First-principles data

WMo3STe7 in Cm, neutral Te vacancy (site 3 of 7), 24-atom cell
functional: LDA
theoretical highest occupied to lowest unoccupied eigenvalue gap: 0.000 eV

tetragonal zinc silicate (Zn2SiO4) in I-42m, no. 121, (101) slab, 12.1 Å film
functional: SCAN
remark: doubtful: it includes the strain energy of another functional's geometry
E_surf: 0.79 J/m^2

trigonal PtTiNb2S8 in P3m1, no. 156, W substituting for Nb (WNb) (site 2 of 2), 1 in 8
functional: rVV10
energy of substitution: 1.72 eV

cubic Nb3Al2C in P4_132, no. 213, Ni substituting for Al (NiAl), 1 in 8
functional: r2SCAN
lattice constant a: 7.072 Å
doped-site bond distance d_avg, averaged over the 12 nearest neighbours: 2.834 Å
relative change in mean atomic volume: -0.845 %